derived from the RPA on the volume (on r2SCAN's orbitals) predicts that thortveitite-type In2Ge2O7 has a mass density ρ within the random phase approximation (RPA) of 5.71 g/cm^3.

derived from the RPA on the volume (on r2SCAN's orbitals) gives magnesium vanadium oxide (Mg3V2O8) (Cmce) a mass density ρ within the random phase approximation (RPA) of 3.494 g/cm^3. As measured, it has a density of 3.473 g/cm³ (orthorhombic, calculated from X-ray cell).

derived from the RPA on the volume (on r2SCAN's orbitals) gives silver platinum selenide (AgPt2Se3) (P-3m1) a mass density ρ within the random phase approximation (RPA) of 9.90 g/cm^3.

derived from the RPA on the volume (on r2SCAN's orbitals) gives CsCl-type ScPt a mass density ρ within the random phase approximation (RPA) of 11.29 g/cm^3.

derived from the RPA on the volume (on r2SCAN's orbitals) gives mullite-type Al5O6(BO3) a mass density ρ within the random phase approximation (RPA) of 2.901 g/cm^3. In the lab, Al5O6(BO3) (Cmc21) shows a density of 2.92 g/cm³ (ceramic, 99% dense).

derived from the RPA on the volume (on r2SCAN's orbitals) predicts that MgCN2 (R-3m) has a mass density ρ within the random phase approximation (RPA) of 2.459 g/cm^3.

derived from the RPA on the volume (on r2SCAN's orbitals) gives B20 NiSi (P213) a mass density ρ within the random phase approximation (RPA) of 6.32 g/cm^3. Experiment gives NiSi (B31 (MnP type), Pnma) a density of 5.86 g/cm³.

derived from the RPA on the volume (on r2SCAN's orbitals) predicts that scheelite-type BaWO4 (I41/a) has a mass density ρ within the random phase approximation (RPA) of 6.36 g/cm^3. As measured, it has a density of 6.4 g/cm³ (tetragonal).

derived from the RPA on the volume (on r2SCAN's orbitals) predicts that cadmium zinc selenide (Cd2ZnSe3) (Imm2) has a mass density ρ within the random phase approximation (RPA) of 5.53 g/cm^3.

derived from the RPA on the volume (on r2SCAN's orbitals) gives barium tantalum oxide (BaTa6O16) (Amm2) a mass density ρ within the random phase approximation (RPA) of 8.19 g/cm^3.

derived from the RPA on the volume (on r2SCAN's orbitals) predicts that CaH4As2O8 (P-1) has a mass density ρ within the random phase approximation (RPA) of 3.304 g/cm^3.

derived from the RPA on the volume (on r2SCAN's orbitals) predicts that magnesium oxide (MgO) (Fm-3m) has a mass density ρ within the random phase approximation (RPA) of 3.613 g/cm^3. Experimentally, it has a density of 3.6 g/cm³ (periclase, 298 K).

derived from the RPA on the volume (on r2SCAN's orbitals) gives Heusler Cu2HfAl a mass density ρ within the random phase approximation (RPA) of 9.39 g/cm^3.

derived from the RPA on the volume (on r2SCAN's orbitals) gives A15 V3Al a mass density ρ within the random phase approximation (RPA) of 5.57 g/cm^3.